Calculations on In5As3S3 in Cm, #8 with r2SCAN+rVV10 yield a formation energy of -0.51 eV atom⁻¹.